First-principles data

Compound & Symmetry & Functional & ΔE_f [eV/atom] \\
\hline
Ag5Bi2Br12 & P-1, No. 2 & r2SCAN+rVV10 & -0.6 \\
Sn5SbSe7 & Cmcm, No. 63 & r2SCAN+rVV10 & -0.4 \\
RhAu2Zn5 & I4/mmm & DFT-r2SCAN & -0.3 \\
HfVFe4 & F-43m, No. 216 & DFT-r2SCAN & -0.1 \\
Ti9Mn2Ru18B8 & P4/mbm, No. 127 & DFT-r2SCAN & -0.6 \\
Ca6MgGa2 & Immm & DFT-r2SCAN & -0.3 \\
Nb5Co & Cmmm & DFT-r2SCAN & 0.0 \\
PdCrTe4 & C2/m & r2SCAN+rVV10 & -0.3 \\
Y3Ni4Cu2 & C2/m, No. 12 & DFT-r2SCAN & -0.3 \\
SrCaCe2As4 & P2/m, No. 10 & r2SCAN+rVV10 & -1.5 \\
Y2Rh3Ge & R-3m, No. 166 & DFT-r2SCAN & -0.9 \\
AcTeF & P6_3/mmc, No. 194 & r2SCAN+rVV10 & -3.2 \\
Cs3TmBi2Se6 & C2/m & r2SCAN+rVV10 & -1.3 \\
Ta3CP & Cmcm & DFT-r2SCAN & -0.8 \\
NaLiPbBr4 & Imma, No. 74 & r2SCAN+rVV10 & -1.4 \\
Ra & Im-3m & DFT-r2SCAN & 0.0 \\